DFT results

Calculations on Na2WSe4 (space group Fd-3m) with PET-MAD-S 1.6 (machine-learned potential) yield a shear modulus (Hill average) of 11.93 GPa, a Young's modulus (Hill average) of 30.95 GPa, an elastic constant C11 of 48.74 GPa, an elastic constant C12 of 13.85 GPa and an elastic constant C44 of 9.21 GPa. With GFN1-xTB (tight binding), we obtain for SnPbSi14 (space group P-42m) a shear modulus (Hill average) of 36.29 GPa, a Young's modulus (Hill average) of 94.29 GPa, an elastic constant C11 of 114.3 GPa, an elastic constant C12 of 60.25 GPa, an elastic constant C13 of 60.10 GPa and an elastic constant C33 of 114.7 GPa.